Calculated properties

- Cu2GaAlS4 (I-4), at 600 K: r²SCAN κL,a 3.6 W/m·K, κL,b 3.6 W/m·K, c-axis phonon thermal conductivity kph 3.5 W/m·K
- Na14Mn2O9 (P-3), at 300 K: r²SCAN+U κL,a 4.2 W/m·K, κL,b 4.2 W/m·K, c-axis phonon thermal conductivity kph 4.0 W/m·K
- Li3Sr2C6O6N6F (P63/m), at 300 K: r²SCAN κph 2.1 W/m·K, monoisotopic lattice thermal conductivity 2.2 W/m·K, phonon thermal conductivity κph in grains of size 100 nm 1.8 W/m·K, phonon thermal diffusivity Dph 0.90 mm²/s, isochoric volumetric heat capacity 2.33 MJ/(m³ K), anharmonic linewidth/frequency (heat-capacity-weighted, %) 3.5
- GaTe (R-3m), at 600 K: r²SCAN+rVV10 κph 4.3 W/m·K, monoisotopic lattice thermal conductivity 4.4 W/m·K, phonon thermal conductivity κph in grains of size 100 nm 2.8 W/m·K, phonon thermal diffusivity Dph 3.2 mm²/s, isochoric volumetric heat capacity 1.35 MJ/(m³ K), anharmonic linewidth/frequency (heat-capacity-weighted, %) 1.8